GGA-PBEsol run on B19 VPt (remark: without LO-TO splitting) finished: highest zone-center phonon = 266 cm-1
HSEsol run on In2B2AsSb3 (#115) finished: volume = 23.5 Å³/atom
GGA-PBEsol run on MgZnSi (F-43m) (remark: without LO-TO splitting) finished: highest zone-center phonon = 252 cm-1
r2SCAN meta-GGA run on CdHg3SeS2Te (#8) finished: highest zone-centre vibration of the computed cell = 250.9 cm⁻¹, energy of mixing from CdHg3Se3Te and CdHg3S3Te in the R3m structure = 2.072 meV/atom
GGA-PBEsol run on AgCd2GaSe4 (#121) finished: hole mass (harmonic mean over directions) = 0.121 m_e, shear modulus (Hill average) = 16.95 GPa, Young's modulus (Hill average) = 46.17 GPa, elastic constant C11 = 70.47 GPa, elastic constant C12 = 49.52 GPa
HSE06 hybrid DFT run on rock-salt SrSe (#225), -2.4% biaxial strain in the (001) plane finished: calculated band gap = 2.99 eV [experiment: unstrained SrSe (NaCl type, Fm-3m): band gap 3.81 eV (single crystal, 2 K, indirect, X conduction band to Gamma valence band)]
DD-r2SCANH run on Y2ScNa3O6 (#12) finished: calculated band gap = 7.60 eV
PET-MAD-S 1.6 (machine-learned potential) run on Ra2LaPO6 (#225) finished: lowest optical phonon at the zone centre (negative if imaginary) = 106.7 cm⁻¹